Simulation summary

r2SCAN on r2SCAN+rVV10 geometries predicts that a surface Ru atom (bonded to 9 Ru, and to Cl of the adsorbate; level with the adsorbate-free surface's top heavy atom; one of 3 alike) beside reacted ClF3 (split into Cl (on Ru) and 3 × F (on Ru)) on pristine ruthenium (0001) substrate (adsorbed at a surface density of 0.99 × 10¹⁴ per cm²) (remark: other products may be lower) has a ground-state q_Bader(Ru) of 0.10 e and a Q_Bader of Ru (final state, incl. core-hole charge) of -0.19 e.